DFT results

When Ti3ZrC3N (R3m, No. 160) is calculated with HSE06, the density of electronic states g(E) within roughly 0.4 eV on either side of the Fermi level is 0.143 states/eV per atom.

When a Ga-on-Al substitution in AlNi4La2P3 (P-4m2, No. 115) (1 in 4) is calculated with PBEsol, the density of electronic states g(E) within roughly 0.4 eV on either side of the Fermi level is 0.562 states/eV per atom.

We ran vdW-DF2 on a Pb-on-Ca substitution in Cu3CaSe3 (R-3, No. 148) (1 in 4) and found that its density of electronic states g(E) within roughly 0.4 eV on either side of the Fermi level is 0.588 states/eV per atom.

We ran r2SCAN+SOC on Al8Ir2W (Immm, No. 71) and found that its density of electronic states g(E) within roughly 0.4 eV on either side of the Fermi level is 0.245 states/eV per atom.

We ran r²SCAN on a Li-on-Cu substitution (next to 3 Ag and 9 Cu) in CuAgCo2 (P3m1, No. 156) (16.7% Li) and found that its density of electronic states g(E) within roughly 0.4 eV on either side of the Fermi level is 0.632 states/eV per atom, its spin polarization near the Fermi level is -57.87 %, its net μ_spin per cell is 21.86 μ_B and its maximum local spin moment is 2.031 μ_B.

When a Ge-on-Si substitution (site 4 of 7) in Si6C (I-4m2, No. 119) (8.33% Ge) is calculated with LDA, the density of electronic states g(E) within roughly 0.4 eV on either side of the Fermi level is 0.061 states/eV per atom.

When a Ta-on-Hf substitution (6-fold site) in SnVHf10Sb4 (C2, No. 5) (1 in 20) is calculated with r²SCAN, the density of electronic states g(E) within roughly 0.4 eV on either side of the Fermi level is 0.714 states/eV per atom.

When an Y-on-In substitution in TiAl3-type InPd3 (20% Y) is calculated with HSE12s, the density of electronic states g(E) within roughly 0.4 eV on either side of the Fermi level is 0.253 states/eV per atom.

We ran r2SCAN+rVV10 on a Cd-on-Mg substitution (next to 12 Mg) in AuMg7 (Fm-3m, No. 225) (1 in 56) (remark: doubtful) and found that its density of electronic states g(E) within roughly 0.4 eV on either side of the Fermi level is 0.450 states/eV per atom.

We ran BEEF-vdW on Au3PdLa2Ge4 (P4mm, No. 99) and found that its density of electronic states g(E) within roughly 0.4 eV on either side of the Fermi level is 0.412 states/eV per atom.

We ran HISS on an Au-on-Cu substitution (site 4 of 4) in AlCu2Ag2 (P3m1, No. 156) (6.25% Au) and found that its density of electronic states g(E) within roughly 0.4 eV on either side of the Fermi level is 0.214 states/eV per atom.

We ran r²SCAN on Ta4VNi (Amm2) and found that its density of electronic states g(E) within roughly 0.4 eV on either side of the Fermi level is 1.045 states/eV per atom and its enthalpy of mixing ΔH_mix from the Cmmm end members V5Ni and Ta5Ni is 1.888 meV/atom.

When P substituting for Se (site 5 of 7) in Y4ScSe7 (Cm) (1 in 21) is calculated with rev-vdW-DF2, the density of electronic states g(E) within roughly 0.4 eV on either side of the Fermi level is 0.180 states/eV per atom.

When a neutral Ti vacancy defect (site 4 of 4) in Ti7CN6 (C2/m, No. 12) (42-atom cell) is calculated with HSEsol, the density of electronic states g(E) within roughly 0.4 eV on either side of the Fermi level is 0.256 states/eV per atom.

We ran r²SCAN on Ca6VS4O4 (I4/mmm) and found that its density of electronic states g(E) within roughly 0.4 eV on either side of the Fermi level is 0.185 states/eV per atom, its spin polarization near the Fermi level is 100 % and its maximum local spin moment is 1.043 μ_B.

We ran HSE06 on a Li-on-Ni substitution in In3Ni2 (P-3m1, No. 164) (1 in 12) and found that its density of electronic states g(E) within roughly 0.4 eV on either side of the Fermi level is 0.260 states/eV per atom.

When dimolybdenum carbide (I4/mcm, No. 140) is calculated with PBEsol, the density of electronic states g(E) within roughly 0.4 eV on either side of the Fermi level is 0.613 states/eV per atom.

When a Ta-on-Hf substitution in Rh3HfGe2 (P63/mmc, No. 194) (1 in 6) is calculated with r²SCAN, the density of electronic states g(E) within roughly 0.4 eV on either side of the Fermi level is 0.322 states/eV per atom.

When Ga2TiMg (P4/mmm, No. 123) is calculated with LDA, the density of electronic states g(E) within roughly 0.4 eV on either side of the Fermi level is 0.437 states/eV per atom.

We ran r²SCAN on Ta2Nb4As3P3 (Cm) and found that its density of electronic states g(E) within roughly 0.4 eV on either side of the Fermi level is 0.227 states/eV per atom.

When Sn2TiTe3Se3 (P1) is calculated with LDA, the density of electronic states g(E) within roughly 0.4 eV on either side of the Fermi level is 0.619 states/eV per atom.

We ran PBEsol on a neutral Zn vacancy defect (next to 4 Al and 8 Zn) in AlZn7 (C2/m, No. 12) (32-atom cell) and found that its density of electronic states g(E) within roughly 0.4 eV on either side of the Fermi level is 0.324 states/eV per atom.

We ran PBEsol on neutral interstitial F in CrMgF6 (P312, No. 149) (24-atom cell) and found that its density of electronic states g(E) within roughly 0.4 eV on either side of the Fermi level is 0.459 states/eV per atom, its spin polarization near the Fermi level is 99.91 %, its net μ_spin per cell is 5 μ_B and its maximum local spin moment is 1.504 μ_B.

When a Pb-on-In substitution (next to 2 Sb and 4 Se) in In2SbSe (P4/mmm, No. 123) (1 in 16) is calculated with PBEsol, the density of electronic states g(E) within roughly 0.4 eV on either side of the Fermi level is 0.331 states/eV per atom.

When an Os-on-Fe substitution in FeScSi (P4/nmm, No. 129) (1 in 8) is calculated with HSE06, the density of electronic states g(E) within roughly 0.4 eV on either side of the Fermi level is 0.455 states/eV per atom.

We ran AM05 on AlInAu2Pd2Ti2 (P-4m2, No. 115) and found that its density of electronic states g(E) within roughly 0.4 eV on either side of the Fermi level is 0.601 states/eV per atom.

We ran r²SCAN on a Sn-on-Tl substitution (site 2 of 2) in Tl2CoGeO6 (R3, No. 146) (1 in 8) and found that its density of electronic states g(E) within roughly 0.4 eV on either side of the Fermi level is 0.063 states/eV per atom, its spin polarization near the Fermi level is -19.86 %, its net μ_spin per cell is 11.92 μ_B and its maximum local spin moment is 2.630 μ_B.

When Ni3CoGeSi3 (Pmm2, No. 25) is calculated with r2SCAN+rVV10, the density of electronic states g(E) within roughly 0.4 eV on either side of the Fermi level is 0.213 states/eV per atom.

We ran mBEEF on a neutral Al antisite on the Sb site (6-fold site) in AlIn5As3Sb3 (Amm2, No. 38) (24-atom cell) and found that its density of electronic states g(E) within roughly 0.4 eV on either side of the Fermi level is 0.384 states/eV per atom.

When a Li-on-Mg substitution in ZnMgSr2 (Fm-3m, No. 225) (1 in 8) is calculated with PBEsol, the density of electronic states g(E) within roughly 0.4 eV on either side of the Fermi level is 0.801 states/eV per atom.

We ran r2SCAN+SOC on RhPdSe3 (R-3, No. 148) and found that its density of electronic states g(E) within roughly 0.4 eV on either side of the Fermi level is 0.526 states/eV per atom.

When a Zn-on-Mg substitution (site 4 of 5) in GaIn3Mg12 (P4/mmm, No. 123) (1 in 48) is calculated with optB88-vdW, the density of electronic states g(E) within roughly 0.4 eV on either side of the Fermi level is 0.353 states/eV per atom.